{"compound": "pair of neutral Li and Cl atoms in vacuum", "system": "ΔE = E_pair − ΣE_atom, lowest electronic state identified", "method": "scalar-relativistic ωB97M-V", "remark": "not checked against measurements", "energy relative to the separated atoms at R = 0.05 Å [eV]": 10455.5, "energy relative to the separated atoms at R = 0.07 Å [eV]": 6682.0, "energy relative to the separated atoms at R = 0.1 Å [eV]": 3985.2, "energy relative to the separated atoms at R = 0.125 Å [eV]": 2810.6, "energy relative to the separated atoms at R = 0.15 Å [eV]": 2085.4, "energy relative to the separated atoms at R = 0.2 Å [eV]": 1278.9}